According to HSE06 on r2SCAN geometries, an H atom (neighbours Zn at 1.81 Å (which has 5 O), Zn at 1.83 Å (4 O); nearest O at 2.18 and 2.52 Å) with the most spin in its sphere at interstitial H (charge 0; as H on metal; nearest metals Zn at 1.8 Å, Zn at 1.8 Å, Ga at 2.9 Å, Ga at 2.9 Å and Zn at 3.2 Å) in amorphous mixed oxide of indium, gallium and zinc in the atomic proportions 1:3:6 (remark: a learned potential made the glass; the structure isn't a minimum in HSE06; this form is never the stable one in HSE06) has an isotropic ¹H HFCC of 894 MHz, a ¹H hyperfine interaction along the principal axis of weakest coupling of 891 MHz, a second-strongest principal hyperfine coupling to the hydrogen-1 nucleus of 894 MHz and a ¹H hyperfine interaction along the principal axis of strongest coupling of 897 MHz. At the HSE06 on r2SCAN geometries level, an H atom (neighbours Ga at 1.68 Å (which has 4 O), In at 2.05 Å (5 O); nearest O at 2.49 and 2.50 Å) at an O vacancy holding two H (charge +1; as two H on metals; the missing O was bonded to 2 In, 1 Ga and 1 Zn; nearest metals Ga at 2.1 Å, In at 2.2 Å, Zn at 2.3 Å, In at 2.5 Å and Zn at 3.2 Å) in am-InGaZnO4 (remark: a learned potential made the glass; the structure isn't a minimum in HSE06; this form is never the stable one in HSE06) shows an isotropic ¹H HFCC of 4.6 MHz, a ¹H hyperfine interaction along the principal axis of weakest coupling of 2.9 MHz, a second-strongest principal hyperfine coupling to the hydrogen-1 nucleus of 3.2 MHz and a ¹H hyperfine interaction along the principal axis of strongest coupling of 7.6 MHz. At the HSE06 on r2SCAN geometries level, an H atom (no metal; nearest O at 2.23 and 2.35 Å) with the most spin in its sphere at interstitial H (charge 0; as unbonded H; nearest metals Ga at 2.4 Å, Ga at 2.7 Å, Ga at 2.8 Å, Ga at 2.9 Å and Ga at 3.0 Å) in am-Ga2O3 (remark: a learned potential made the glass; this form is never the stable one in HSE06) shows an isotropic ¹H HFCC of 1353 MHz, a ¹H hyperfine interaction along the principal axis of weakest coupling of 1348 MHz, a second-strongest principal hyperfine coupling to the hydrogen-1 nucleus of 1353 MHz and a ¹H hyperfine interaction along the principal axis of strongest coupling of 1359 MHz. At the LAK on r2SCAN geometries level, an H atom (neighbours Zn at 1.74 Å (which has 4 O), Zn at 2.23 Å (4 O); nearest O at 2.25 and 2.30 Å) with the most spin in its sphere at interstitial H (charge 0; as H on metal; nearest metals Zn at 1.7 Å, Zn at 2.2 Å, Zn at 2.6 Å, In at 2.6 Å and Zn at 2.6 Å) in amorphous In-Zn mixed oxide with a molar In-to-Zn ratio of 1:5 (remark: a learned potential made the glass; this form is never the stable one in HSE06) shows an isotropic ¹H HFCC of 905 MHz, a ¹H hyperfine interaction along the principal axis of weakest coupling of 903 MHz, a second-strongest principal hyperfine coupling to the hydrogen-1 nucleus of 905 MHz and a ¹H hyperfine interaction along the principal axis of strongest coupling of 906 MHz. According to HSE06 on r2SCAN geometries, an H atom (neighbours Zn at 1.68 Å (which has 4 O), In at 2.39 Å (5 O); nearest O at 2.44 and 2.60 Å) with the most spin in its sphere at interstitial H (charge 0; as H on metal; nearest metals Zn at 1.7 Å, In at 2.4 Å, Zn at 2.8 Å, In at 2.9 Å and Zn at 3.1 Å) in amorphous In-Zn mixed oxide with a molar In-to-Zn ratio of 1:2 (remark: a learned potential made the glass; the structure isn't a minimum in HSE06; this form is never the stable one in HSE06) has an isotropic ¹H HFCC of 847 MHz, a ¹H hyperfine interaction along the principal axis of weakest coupling of 845 MHz, a second-strongest principal hyperfine coupling to the hydrogen-1 nucleus of 847 MHz and a ¹H hyperfine interaction along the principal axis of strongest coupling of 850 MHz. At the DFT-r2SCAN level, an H atom (neighbours Ga at 2.13 Å (which has 4 O), Ga at 2.17 Å (4 O); nearest O at 1.93 and 2.25 Å) with the most spin in its sphere at interstitial H (charge 0; as H on metal; nearest metals Ga at 2.1 Å, Ga at 2.2 Å, Ga at 2.9 Å, Ga at 2.9 Å and In at 3.1 Å) in amorphous In-Ga oxide (In:Ga = 1:5) (remark: a learned potential made the glass; the structure isn't a minimum in HSE06; this form is never the stable one in HSE06) shows an isotropic ¹H HFCC of 1114 MHz, a ¹H hyperfine interaction along the principal axis of weakest coupling of 1106 MHz, a second-strongest principal hyperfine coupling to the hydrogen-1 nucleus of 1113 MHz and a ¹H hyperfine interaction along the principal axis of strongest coupling of 1121 MHz. According to LAK on r2SCAN geometries, an H atom (neighbours Ga at 1.57 Å (which has 3 O); nearest O at 2.62 and 2.78 Å) at an O vacancy holding one H (charge 0; as H on metal; the missing O was bonded to 1 Ga and 2 Zn; nearest metals Ga at 1.6 Å, Zn at 2.1 Å, Zn at 2.9 Å, Zn at 3.1 Å and Zn at 3.5 Å) in amorphous Ga-Zn mixed oxide with a molar Ga-to-Zn ratio of 1:5 (remark: not checked against measurements; a learned potential made the glass; this form is never the stable one in HSE06) has an isotropic ¹H HFCC of 22.1 MHz, a ¹H hyperfine interaction along the principal axis of weakest coupling of 19.6 MHz, a second-strongest principal hyperfine coupling to the hydrogen-1 nucleus of 20.6 MHz and a ¹H hyperfine interaction along the principal axis of strongest coupling of 26.1 MHz. According to LAK on r2SCAN geometries, an H atom (neighbours Zn at 1.76 Å (which has 4 O), Zn at 1.83 Å (4 O); nearest O at 2.39 and 2.43 Å) with the most spin in its sphere at interstitial H (charge 0; as H on metal; nearest metals Zn at 1.8 Å, Zn at 1.8 Å, In at 2.9 Å, In at 3.0 Å and Zn at 3.2 Å) in amorphous In-Zn mixed oxide with a molar In-to-Zn ratio of 1:1 (remark: a learned potential made the glass; the structure isn't a minimum in HSE06; this form is never the stable one in HSE06) has an isotropic ¹H HFCC of 726 MHz, a ¹H hyperfine interaction along the principal axis of weakest coupling of 724 MHz, a second-strongest principal hyperfine coupling to the hydrogen-1 nucleus of 727 MHz and a ¹H hyperfine interaction along the principal axis of strongest coupling of 728 MHz. At the LAK on r2SCAN geometries level, an H atom (neighbours Zn at 1.68 Å (which has 3 O), In at 1.88 Å (5 O); nearest O at 2.73 and 2.77 Å) at an O vacancy holding one H (charge 0; as H on metal; the missing O was bonded to 3 In and 1 Zn; nearest metals Zn at 1.9 Å, In at 2.2 Å, In at 2.8 Å, In at 3.4 Å and Zn at 3.8 Å) in amorphous mixed oxide of indium, gallium and zinc in the atomic proportions 1:1:2 (remark: not checked against measurements; a learned potential made the glass; this form is never the stable one in HSE06) shows an isotropic ¹H HFCC of 12.8 MHz, a ¹H hyperfine interaction along the principal axis of weakest coupling of 11.0 MHz, a second-strongest principal hyperfine coupling to the hydrogen-1 nucleus of 11.3 MHz and a ¹H hyperfine interaction along the principal axis of strongest coupling of 16.0 MHz. At the LAK on r2SCAN geometries level, an H atom (no metal; nearest O at 2.10 and 2.52 Å) with the most spin in its sphere at interstitial H (charge 0; as unbonded H; nearest metals Zn at 2.3 Å, Ga at 2.5 Å, Zn at 2.7 Å, Ga at 2.7 Å and In at 2.7 Å) in amorphous mixed oxide of indium, gallium and zinc in the atomic proportions 1:2:1 (remark: a learned potential made the glass; this form is never the stable one in HSE06) shows an isotropic ¹H HFCC of 1268 MHz, a ¹H hyperfine interaction along the principal axis of weakest coupling of 1263 MHz, a second-strongest principal hyperfine coupling to the hydrogen-1 nucleus of 1270 MHz and a ¹H hyperfine interaction along the principal axis of strongest coupling of 1273 MHz.